LAK on r2SCAN geometries gives an O atom (neighbours In at 2.06 Å (which has 3 O), Ga at 2.12 Å (5 O), In at 2.15 Å (6 O), In at 2.34 Å (5 O); 3.04 Å from the defect) at an O vacancy (charge +1; the missing O was bonded to 1 In, 1 Ga and 1 Zn; nearest metals In at 1.8 Å, Zn at 2.0 Å, Ga at 2.8 Å, In at 3.6 Å and Zn at 4.0 Å) in amorphous InGaZnO4 of low density (4.75 g/cm³) (remark: a learned potential made the glass; this form is never the stable one in HSE06) an integrated s spin density within the atom's PAW sphere of 0.004 electrons and an α minus β p-electron population in the atom's PAW sphere of 0.069 electrons.